Simulation summary

* tetragonal La2Ag3GaAl4 in P-4m2: r2SCAN n(Ga 4s) per atom summed over filled states 1.1, gallium 4s band centre (filled states only, Fermi level at zero) -6.74 eV, n(Ga 4p) per atom summed over filled states 2.3, gallium 4p band centre (filled states only, Fermi level at zero) -3.07 eV, n(Al 3p) per atom summed over filled states 2.3, aluminum 3p band centre (filled states only, Fermi level at zero) -2.58 eV
* triclinic C15H12Cl2N2 in P-1: r²SCAN+rVV10 n(C 2p) per atom summed over filled states 2.7, occupied C 2p band center relative to the valence band maximum -5.34 eV, n(H 1s) per atom summed over filled states 0.7, occupied H 1s band center relative to the valence band maximum -6.01 eV, n(N 2p) per atom summed over filled states 3.4, occupied N 2p band center relative to the valence band maximum -4.38 eV
* A-site-ordered perovskite NdCu3Fe4O12: r²SCAN+U n(Nd 5d) per atom summed over filled states 1.2, occupied Nd 5d band center relative to the valence band maximum -3.15 eV, n(Cu 3d) per atom summed over filled states 9.1, occupied Cu 3d band center relative to the valence band maximum -3.91 eV, n(Fe 3d) per atom summed over filled states 5.6, occupied Fe 3d band center relative to the valence band maximum -5.52 eV
* hexagonal Mn5FeGe3 in P6_3/mcm: r2SCAN n(Mn 3d) per atom summed over filled states 5.8, manganese 3d band centre (filled states only, Fermi level at zero) -2.75 eV, n(Fe 3d) per atom summed over filled states 6.8, iron 3d band centre (filled states only, Fermi level at zero) -2.47 eV, n(Ge 4s) per atom summed over filled states 1.5, germanium 4s band centre (filled states only, Fermi level at zero) -9.72 eV
* orthorhombic YZr5In6 in Immm: r2SCAN n(Y 4d) per atom summed over filled states 2.2, yttrium 4d band centre (filled states only, Fermi level at zero) -2.00 eV, n(Zr 4d) per atom summed over filled states 3.1, zirconium 4d band centre (filled states only, Fermi level at zero) -1.53 eV, n(In 5s) per atom summed over filled states 1.1, indium 5s band centre (filled states only, Fermi level at zero) -6.08 eV
* triclinic C7H6N6O6 in P-1: r²SCAN+rVV10 n(C 2p) per atom summed over filled states 2.4, occupied C 2p band center relative to the valence band maximum -5.56 eV, n(H 1s) per atom summed over filled states 0.5, occupied H 1s band center relative to the valence band maximum -7.21 eV, n(O 2p) per atom summed over filled states 4.4, occupied O 2p band center relative to the valence band maximum -3.85 eV
* rhombohedral Sn4Bi in R-3m: r²SCAN+rVV10 n(Bi 6p) per atom summed over filled states 3.0, bismuth 6p band centre (filled states only, Fermi level at zero) -3.08 eV
* monoclinic BiTiWO6 in C2: r²SCAN+U n(Bi 6s) per atom summed over filled states 1.8, occupied Bi 6s band center relative to the valence band maximum -9.79 eV, n(Bi 6p) per atom summed over filled states 1.1, occupied Bi 6p band center relative to the valence band maximum -5.92 eV, n(Ti 3d) per atom summed over filled states 1.9, occupied Ti 3d band center relative to the valence band maximum -5.34 eV
* LaPtAl in Pnma: r2SCAN n(Al 3p) per atom summed over filled states 2.0, aluminum 3p band centre (filled states only, Fermi level at zero) -2.87 eV
* orthorhombic HfTi2Al3 in Cmmm: r2SCAN n(Hf 5d) per atom summed over filled states 3.4, hafnium 5d band centre (filled states only, Fermi level at zero) -1.99 eV, n(Ti 3d) per atom summed over filled states 2.9, titanium 3d band centre (filled states only, Fermi level at zero) -1.53 eV, n(Al 3p) per atom summed over filled states 2.4, aluminum 3p band centre (filled states only, Fermi level at zero) -3.04 eV
* hexagonal HfRh6As4 in P-6m2: r2SCAN n(As 4p) per atom summed over filled states 3.4, arsenic 4p band centre (filled states only, Fermi level at zero) -5.27 eV
* orthorhombic CaSbO2I in Cmcm: r2SCAN n(Sb 5s) per atom summed over filled states 1.6, occupied Sb 5s band center relative to the valence band maximum -6.53 eV, n(Sb 5p) per atom summed over filled states 1.6, occupied Sb 5p band center relative to the valence band maximum -3.99 eV, n(O 2p) per atom summed over filled states 5.1, occupied O 2p band center relative to the valence band maximum -3.53 eV
* CuAg4Ga4 in I4/mmm: r2SCAN n(Ga 4p) per atom summed over filled states 2.3, gallium 4p band centre (filled states only, Fermi level at zero) -4.09 eV
* K2MgNp3O12 in P-1: r²SCAN+U n(O 2p) per atom summed over filled states 4.5, occupied O 2p band center relative to the valence band maximum -2.38 eV
* Hf4CoGe in P4/mcc: r2SCAN n(Hf 5d) per atom summed over filled states 3.0, hafnium 5d band centre (filled states only, Fermi level at zero) -1.73 eV, n(Co 3d) per atom summed over filled states 7.9, cobalt 3d band centre (filled states only, Fermi level at zero) -2.00 eV, n(Ge 4s) per atom summed over filled states 1.3, germanium 4s band centre (filled states only, Fermi level at zero) -9.04 eV
* cubic Ba2LaRhO6 in Fm-3m: r2SCAN n(Ba 5p) per atom summed over filled states 5.9, barium 5p band centre (filled states only, Fermi level at zero) -12.07 eV, n(La 5d) per atom summed over filled states 1.4, lanthanum 5d band centre (filled states only, Fermi level at zero) -3.14 eV, n(La 4f) per atom summed over filled states 0.3, lanthanum 4f band centre (filled states only, Fermi level at zero) -2.27 eV